Computed values

When Ag1 Ba1 Mg1 in P4/nmm is calculated with r2SCAN, the volume per atom is 31.8 Å^3/atom.
We ran PBEsol on Nb3Pt in Pm-3n (on the lattice of Hf3Pt) and found that its theoretical VBM–CBM gap is 0.00 eV. Experimentally, unstrained Nb3Pt (A15, Pm-3n) has a band gap of 0 eV (a metal, no gap).
We ran r2SCAN+D3(BJ) on C8H10ClN3O in P-1 (at 1 GPa) and found that its wavenumber of the lowest-lying optical phonon at the Brillouin zone centre (negative if imaginary) is 51.90 cm-1.
We ran HSE03 on HfTiZr2O2 in P1 (at 3 GPa) and found that its volume per atom is 14.6 Å^3/atom.
When Bi3 Cu2 P1 Si2 in C2 is calculated with WC, the theoretical VBM–CBM gap is 0.00 eV.
We ran MACE-MPA-0 (machine-learned potential) on In2 Pd3 in P-3m1 and found that its wavenumber of the lowest-lying optical phonon at the Brillouin zone centre (negative if imaginary) is 59.64 cm-1.
When Ir12FeCo2 in I4/m is calculated with PET-OMat-S (machine-learned potential), the bulk modulus K is 260 GPa.
We ran r2SCAN+rVV10 on Mo3 S2 Te6 W1 in Imm2 (ε_biax = +1.5% in the (010) plane) and found that its theoretical VBM–CBM gap is 0.38 eV.
We ran HSE06 on a 2D slab of In2 Se1 Te1 and found that its theoretical VBM–CBM gap is 1.92 eV.
When Fe2 Nb1 Zr3 in P4/mmm is calculated with HISS, the D(E) averaged from about 0.2 eV below to about 0.2 eV above EF is 0.417 states/eV per atom.
We ran AM05 on H1 Li1 Sn1 in P21/m and found that its theoretical VBM–CBM gap is 0.00 eV.
When TiMoFe2As4 in Pm is calculated with PBEsol, the enthalpy of formation is -0.37 eV atom⁻¹.
When Al1 O6 Y3 in R3 (external pressure of 6 GPa) is calculated with WC, the theoretical VBM–CBM gap is 4.64 eV.
We ran PET-MAD-S 1.6 (machine-learned potential) on Bi2 Hf1 P2 Ti3 in P3m1 and found that its Hill-averaged shear modulus GH is 66.49 GPa, its E_Hill is 165.7 GPa, its elastic stiffness c11 is 179.3 GPa, its elastic stiffness c12 is 65.81 GPa, its elastic stiffness c13 is 78.66 GPa and its elastic stiffness c33 is 172.8 GPa.
When Co1 Ir1 La1 O6 in P312 (external pressure of 2 GPa) is calculated with HSE06, the net spin moment is 0.33 μB/atom.
When MgCdSe2 in P-3m1 is calculated with MACE-MPA-0 (machine-learned potential), the volume per atom is 22.5 Å^3/atom.
We ran r2SCAN+rVV10 on Re3 S1 Se5 in Cm and found that its average of the 6 shortest interatomic distances from the Re site is 2.509 angstrom.
When Ca3 Se1 Te2 in P-3m1 is calculated with PBEsol, the enthalpy of formation is -1.78 eV atom⁻¹.
We ran r2SCAN on Hg2 Pb1 Se5 Zn2 in R3m and found that its volume per atom is 28.2 Å^3/atom.
When C8H8ClNO6 in P-1 is calculated with rVV10, the theoretical minimum direct energy gap is 2.592 eV.
When B2 S4 Sr1 in R-3 is calculated with HSE06, the theoretical VBM–CBM gap is 4.03 eV.
We ran optB88-vdW on NbTaW4CN5 in Pm (remark: doubtful: it includes the strain energy of another functional's geometry) and found that its enthalpy of formation is -0.64 eV atom⁻¹.
When Sc3 Y4 in I4/mmm is calculated with PET-OMat-S (machine-learned potential), the Hill-averaged shear modulus GH is 16.84 GPa, the E_Hill is 44.31 GPa, the elastic stiffness c11 is 68.90 GPa, the elastic stiffness c12 is 13.73 GPa, the elastic stiffness c13 is 36.47 GPa and the elastic stiffness c33 is 49.77 GPa.
When Ge3 Pt1 S1 Se3 in Cm is calculated with BLYP (remark: doubtful: so small a gap may close between the k-points), the theoretical VBM–CBM gap is 0.06 eV.